Computed values

Compound & Space group & System & Functional & Remark & ¹⁴N Fermi contact hyperfine constant [MHz] & ¹⁴N anisotropic hyperfine constant b (A∥ = a + 2b) [MHz] \\
\hline
wurtzite AlN & P63mc & Ca on Al's site next to Zn on Al's site, charge -1, spin 1/2, about Cs symmetry, nucleus: N with 3 Al at 1.84 to 1.86 Å and 1 Zn at 1.99 Å, 3.08 Å from the atom with the most spin, mean of 2 alike & r2SCAN on HSE06 geometries & in a test radical the isotropic part was over 25% off the all-electron value & 2.64 & 2.01 \\